Crystal; Space group; Theory; Remark; Maximum magnetic moment on an individual atom [μB]; Saturation magnetic polarisation J_s [T]; Unsigned degree of spin polarisation at E_F [%]
monoclinic Cs3Ti4F16; #12; r²SCAN; the magnetic order is undecided; 0.53; 0.08; 100